DFT results

La3ZnO (Imma), neutral La vacancy defect (Vac_La) (13-fold site), 30-atom supercell, referenced to the pure elements by DFT-LDA (remark: doubtful: it includes the strain energy of another functional's geometry) → energy of formation 1.80 eV
Mg2Rh3Si (Cmmm), neutral Mg vacancy defect (Vac_Mg) (next to 4 Mg, 8 Rh and 2 Si), 36-atom supercell, referenced to the pure elements by DFT-LDA (remark: doubtful: it includes the strain energy of another functional's geometry) → energy of formation 3.33 eV
Nb3Se5 (P1), neutral Se vacancy defect (Vac_Se) (site 7 of 10), supercell size: 48 atoms, chemical potential limit: Nb-rich by r2SCAN meta-GGA → energy of formation 1.56 eV
CoPdAs6 (C2/m), neutral As vacancy defect (Vac_As) (site 2 of 4), 32-atom supercell, referenced to the pure elements by DFT (PBEsol) → energy of formation 1.97 eV
Hf3Zr2Se6Te4 (P3m1), neutral antisite Se on the Te sublattice (Se_Te) (site 1 of 4), 45-atom supercell, referenced to the pure elements by HSE06+D3(BJ) (remark: doubtful: it includes the strain energy of another functional's geometry) → energy of formation -0.73 eV
Hf2Sn2S7Se (Pm), neutral Se-on-Sn antisite (next to 6 S), 24-atom cell, from the pure elements by BEEF-vdW (remark: doubtful: it includes the strain energy of another functional's geometry) → energy of formation 1.97 eV
Ga3B5N4As4 (Cm), neutral antisite As on the B sublattice (As_B) (site 1 of 5), 32-atom supercell, referenced to the pure elements by HSE06 hybrid DFT (remark: doubtful: it includes the strain energy of another functional's geometry) → energy of formation 3.48 eV
MgCuSi (P31m), neutral antisite Cu on the Si sublattice (Cu_Si) (next to 6 Cu and 3 Mg), 27-atom supercell, referenced to the pure elements by r2SCAN meta-GGA → energy of formation 0.04 eV